Simulation summary

Compound & System & Method & Remark & Result \\
\hline
the reaction MoCl5* → MoCl4* + Cl* on Mo(110) precovered with 23.2 B per nm² & 1.12 nm² cell & rev-vdW-DF2 & this method missed its lab check on clean surfaces' barriers; an adsorbed state may be short-lived; the saddle is mainly another motion than the bond's breaking; further bonds break past the saddle & ETS − E(separately adsorbed products) 3.60 eV \\
the reaction H2* → 2 H* on Ru(0001) precovered with 1.3 cymene per nm² & 1.59 nm² cell, cymene: p-cymene & optB88-vdW//rev-vdW-DF2 & the same calculation in rev-vdW-DF2 missed its lab check on clean surfaces' barriers; the top lies below the separated reactants or products & ETS − E(separately adsorbed products) 0.76 eV; energy of the activated complex relative to the reactant in the gas phase -0.37 eV \\